DFT results

At the r2SCAN with HSE06 band edges level, a crystalline HfTaN2 gate on HfSiO4, with 2 O/nm² at the interface (remark: a learned potential made the glass; doubtful) shows a hole Schottky barrier of 3.387 eV.
According to r2SCAN+rVV10, LaCuOSe(100) on In6S7(001) has a work of interfacial separation of 0.93 J m⁻², a shortest film–substrate distance of 2.50 Å and an interface dipole potential of -1.12 eV.
According to r2SCAN+rVV10, Co(0001) on LiCl(110) (rock salt structure) (remark: this method failed a lab check: a work of adhesion's change between two substrates) has a work of separation (WoS) of 0.64 J m⁻², a W_adh (upper limit 2 × metal surface energy) of 0.64 J m⁻² and an angle of contact of 138 deg.
At the r2SCAN level, H as an interstitial at the interface of C54-TiSi2(111) on Si(001) (0.56×10¹⁴ per cm²) (remark: an idealized interface; this method failed its lab check) shows an interfacial segregation energy (Si bulk reference) of -1.90 eV, a segregation energy from bulk C54-TiSi2 of -0.82 eV and a ΔSBH for electrons (doped − undoped) of 0.00 eV.